Calculated properties

We ran optPBE-vdW on Y2RhAl8 [P4/mmm] and found that its D(E) averaged from about 0.4 eV below to about 0.4 eV above E$_F$ is 0.313 states/eV per atom.

We ran HISS on Al incorporated on the Sn sublattice (site 6 of 7) in orthorhombic Sn$_7$Ge$_2$Si$_5$ [Imm2] (1/14 substitution) and found that its D(E) averaged from about 0.4 eV below to about 0.4 eV above E$_F$ is 0.099 states/eV per atom.